First-principles data

At the r2SCAN+rVV10 level, the ligand transfer O* + COF2 → O-COF* + F*, which hands F to a top Sn atom (originally bonded to 5 O) on bare rutile SnO2(110) (1.29 nm² cell) (remark: not checked against measurements; a barrierless path may exist; a higher saddle may lie on the way; sensitive to the slab's thickness; the saddle covers only a later part of the step) shows an energy barrier from the adsorbed state of 0.79 eV and a relative energy of the transition state, with the separated reactants as zero of -0.95 eV.
According to DFT-r2SCAN, the complex formed by Ga-site Be and O-site Cl in monoclinic Ga2O3 (charge-state-specific ground-state geometry) (remark: the spin is unsure; not checked against measurements) has a lowest eigenvalue of the elastic dipole tensor in charge state +2, with the Fermi level at the VBM (positive for lattice expansion) of -6.0 eV, an elastic dipole tensor, middle principal component, q = +2, EF at VBM, positive if the defect expands the lattice of 4.9 eV and a P_max(q = +2, EF = E_VBM), largest eigenvalue of the elastic dipole tensor (positive = expansion) of 14.9 eV.